A lead-for-indium substitution (Pb_In) in zinc indium gallium oxide ZnInGaO4 (R3m) (ordered host, 1×10²⁰ defects per cm³ in charge state +1, at 300 K, within the RTA, excluding free-carrier scattering) was studied in HSE06 (partly with r²SCAN force constants) + T-matrix and Boltzmann transport (remark: the same calculation in r2SCAN missed its lab check on dopants that give free carriers; the defect's scattering is probably a little low; the real, disordered material conducts heat much less well), where its cut-off frequency below which phonon modes account for 50% of the lattice heat conduction equals 1.7 THz and its Λph at 50% cumulative κph equals 180 nm.

Within r2SCAN, an In atom (bonded to 5 O and 1 H; to 5 O without the defect; 2.00 Å from the defect) at an O vacancy holding one H (charge +1; as H on metal; the missing O was bonded to 1 In and 2 Ga; nearest metals Ga at 1.9 Å, In at 2.1 Å, Ga at 2.4 Å, Zn at 2.8 Å and In at 3.6 Å) in amorphous indium gallium zinc oxide with an atomic ratio of In:Ga:Zn = 1:2:1 (remark: not checked against measurements; a learned potential made the glass; without the cell's charged background, about 0.2 eV higher per unit of positive charge; with the core hole its sign may differ) is found to have an initial-state contribution to the In 1s binding energy shift from the average over In atoms in the defect-free film of 0.87 eV and an initial-state contribution to the In 1s binding energy shift, referenced to the same atom with no defect present of 0.47 eV.

Within r²SCAN+rVV10 on r²SCAN geometries, one impact of a neutral 25 eV F atom on pristine TiN(100) (incident along the normal, aimed at a point 0.1 Å from the highest Ti atom, on a line that passes 0.10 Å from Ti 0.2 Å below the top and 0.10 Å from N 2.2 Å below the top, slab at 0 K, at the moment of the greatest force on the projectile) (remark: not checked against measurements; one trajectory, not a mean) is found to have an E_pot relative to the resting slab plus the isolated projectile of 19.15 eV.

Within PBEsol on r²SCAN geometries, the recoil ejection of Hf from the surface of amorphous HfO2 initially with 6.7 OH per nm², after 1.7 per nm² of the OH were replaced with Cl (Hf launched straight out along the surface normal, 6×Hf-O + 1×Hf-Cl bonds, 3.57 Å under the highest atom, A = 1.19 nm², T = 0 K) (remark: not checked against measurements; a learned potential made the glass) is found to have an energy to remove a neutral Hf atom to infinity without relaxation of 24.70 eV.

A sulfur-for-nitrogen substitution adjacent to a calcium-for-aluminum substitution (S_N–Ca_Al) in wurtzite AlN (P63mc) (lowest-energy configuration for each charge state) was studied in r2SCAN (remark: not checked against measurements), where its (+/0) thermodynamic transition level above the valence band edge equals 0.37 eV, its shift per unit pressure of the (+1/0) defect level measured from the valence band edge, ET − EV equals 2 meV/GPa and its pressure coefficient of the (+1/0) transition level relative to the conduction band, as depth below the CBM equals 40 meV/GPa.

An interstitial copper atom adjacent to a gallium-for-aluminum substitution (Cu_i–Ga_Al) in sapphire (Al2O3) (charge 0, spin 1/2, about C3 symmetry, nucleus: Cu with 1 Ga at 2.10 Å, 6 O at 2.12 to 2.17 Å and 1 Al at 2.28 Å, part of the defect, 2.1 Å from the atom with the most spin) was studied in PBEsol on HSE06 geometries (remark: not checked against measurements; this charge is never the stable one), where its e²Qq/h for ⁶³Cu equals -9.28 MHz.

Sc on Si's site next to a vacancy of C in 4H-SiC (P63mc) (4H polytype, charge +1, on the C site with 4 Si at 1.88 to 1.90 Å and the Si site with 4 C at 1.88 to 1.89 Å) was studied in r2SCAN (remark: such values missed their lab check), where its mean initial-state C 1s binding energy shift of 3 atoms at 2.6 Å from the defect centre, relative to the pristine crystal equals -0.46 eV, its initial-state ΔBE(C 1s) vs. defect-free crystal (single atom at r = 2.8 Å from defect center) equals 1.04 eV, its initial-state ΔBE(C 1s) vs. defect-free crystal (single atom at r = 3.1 Å from defect center) equals 0.82 eV, its mean C 1s BE shift vs. defect-free bulk in the initial-state approximation (2 atoms 3.2 Å from the defect centre, lower-valued of 2 groups at this distance) equals 0.75 eV, its initial-state chemical shift of the carbon 1s binding energy, referenced to the perfect lattice, for the atom with the higher value of 2 distinct kinds lying 3.2 Å from the centre of the defect equals 0.83 eV and its mean initial-state C 1s binding energy shift of 2 atoms at 3.8 Å from the defect centre, relative to the pristine crystal equals 0.68 eV.

An O atom (bonded to 2 In and 1 Ga; 3.31 Å from the defect) at an O vacancy with one H 2.3 Å away (charge -1; as H on metal; the missing O was bonded to 3 In; the metals nearest to the vacant site are In at 1.5 Å, In at 1.9 Å, In at 2.3 Å, In at 3.1 Å and In at 3.5 Å) in amorphous indium gallium zinc oxide with an atomic ratio of In:Ga:Zn = 10:1:1 was studied in LAK on r²SCAN geometries (remark: such values missed their lab check; a learned potential made the glass; it may ionize in a larger cell; metals trap two of the electrons, and in HSE06 such forms are almost never as stable as charge +1; the sign means little, as η is near 1), where its ¹⁷O quadrupolar coupling constant C_Q equals -3.29 MHz.

Within LDA, Al/Mo co-substituted Pca2₁ HfO2 (Al on 6.25% of cation sites, Mo on 3.12% of cation sites) (cell and ions relaxed to zero stress, single Hf29Al2MoO64 SQS cell, single-domain state, 1 along the long axis, 3 along P measured from the fluorite phase) (remark: not checked against measurements) is found to have a piezoelectric constant e33 of -1.71 C m⁻², a piezoelectric constant e31 of -2.00 C m⁻², a piezoelectric constant e32 of -1.66 C m⁻², a piezoelectric constant e15 of -0.32 C m⁻² and a piezoelectric constant e24 of 0.78 C m⁻².

A tellurium-for-arsenic substitution adjacent to a silicon-for-aluminum substitution (Te_As–Si_Al) in zinc-blende AlAs (lowest-energy configuration for each charge state) was studied in r2SCAN (remark: not checked against measurements), where its minimum principal component of the elastic dipole tensor for q = 0 (positive = expansive) equals 2.3 eV, its intermediate eigenvalue of the elastic dipole tensor in charge state 0 (positive for lattice expansion) equals 2.3 eV and its largest eigenvalue of the defect force-dipole tensor at charge 0 (positive when the defect expands the lattice) equals 7.1 eV.

Within HISS, an oxygen vacancy with Cl added, close to the interface between SiO2 and Si(001) (model 2) (0.8 Å deep in Si, measured from interface 1) (remark: one site in one model; not checked against measurements) is found to have a binding energy relative to an isolated Cl atom with the Fermi level at the Si valence band maximum (positive = bound) of 2.56 eV and a dissociation energy to release a free Cl atom with the Fermi level at midgap of Si (positive if bound) of 1.85 eV.

h-BN-like Zn0.67Mg0.33O with 4.17% Ga and 2.08% compensating vacancies on the cation sublattice, constrained to be planar (no applied stress, one SQS realization with cell contents Zn29Mg16Ga2O48) was studied in PBEsol (remark: not checked against measurements), where its a lattice parameter equals 3.443 Å and its c lattice parameter equals 4.348 Å.

Within r2SCAN, an O atom (bonded to 1 In and 2 Ga; 2.72 Å from the defect) at an O vacancy holding two H (charge +2; as one H on metal and a hydroxyl; the missing O was bonded to 2 In and 2 Ga; nearest metals Ga at 1.9 Å, Ga at 2.4 Å, In at 2.5 Å, In at 3.0 Å and In at 3.4 Å) in amorphous In-Ga-Zn oxide (In:Ga:Zn = 2:3:1) (remark: not checked against measurements; a learned potential made the glass; without the cell's charged background, about 0.2 eV higher per unit of positive charge; with the core hole its sign may differ) is found to have an initial-state contribution to the O 1s binding energy shift from the average over O atoms in the defect-free film of 0.13 eV and an initial-state contribution to the O 1s binding energy shift, referenced to the same atom with no defect present of 0.23 eV.

Within r²SCAN+rVV10, a Mo atom (bonded to 4 N, and to 2 Mo of the surface) of intact adsorbed Mo(NtBu)2(NMe2)2 on clean Mo(110) (surface coverage 0.65 nm⁻²) (remark: at best metastable, as a reacted form is lower) is found to have a shortest Mo–N bond length of 2.07 Å, a length of the longest molybdenum–nitrogen bond of 2.19 Å, an adsorbate–surface Mo–Mo bond length of 2.65 Å and a vertical distance above the highest heavy atom of the adsorbate-free surface of 2.2 Å.

the Mo/o-ZrO2/Mo stack in short circuit ((001)-oriented Pca2_1 film, (110)-oriented metal) (8 cation planes thick, bcc Mo strained to fit the film, abrupt single-domain model, polarization counted from cubic fluorite, with 1/2 O removed and 1/2 N added for each outermost cation at its top interface, polarized away from the top interface, planes counted from the interface that the polarization points away from) was studied in r²SCAN+rVV10 (remark: not checked against measurements), where its polar cation–anion off-centring along the film normal in cation layer 2 equals 0.28 Å, its polar cation–anion off-centring along the film normal in cation layer 3 equals 0.29 Å, its polar cation–anion off-centring along the film normal in cation layer 4 equals 0.29 Å, its polar cation–anion off-centring along the film normal in cation layer 5 equals 0.30 Å, its polar cation–anion off-centring along the film normal in cation layer 6 equals 0.30 Å and its polar cation–anion off-centring along the film normal in cation layer 7 equals 0.30 Å.

A manganese-for-gallium substitution adjacent to a beryllium-for-gallium substitution (Mn_Ga–Be_Ga) in wurtzite GaN (charge -1, spin 2, about Cs symmetry, nucleus: Ga with 4 N at 1.95 to 1.96 Å, 3.18 Å from the atom with the most spin) was studied in DD-PBE0 on HSE06 geometries (remark: the isotropic part lacks core polarization), where its Fermi contact term for ⁶⁹Ga equals 10.3 MHz and its dipolar hyperfine coupling T(⁶⁹Ga) (A∥ = A_iso + 2T) equals 0.72 MHz.